First-principles data

When an In atom (bonded to 5 O; to 6 O without the defect; 2.53 Å from the defect) at an O vacancy (charge 0; the missing O was bonded to 1 In, 1 Ga and 2 Zn; nearest metals Ga at 1.6 Å, Zn at 1.9 Å, Zn at 2.5 Å, In at 2.5 Å and Ga at 3.5 Å) in amorphous phase of InGaZnO4 (3 K/ps quench) is calculated with LAK on r2SCAN geometries (remark: such values missed their lab check, which had only other elements; a learned potential made the glass), the ¹¹⁵In NMR quadrupolar coupling parameter C_Q is -437 MHz.